Simulation summary

* CuSbOSe (space group R3m), at 8 GPa: PBE0 calculated smallest direct gap 2.617 eV
* ordered Cd$_{0.5}$Zn$_{0.5}$S (space group #115), +1.5% (001) biaxial strain: Stillinger-Weber (force field) energy relative to the unstrained cell 3.858 meV/atom, mean in-plane stress, positive in tension 1.833 GPa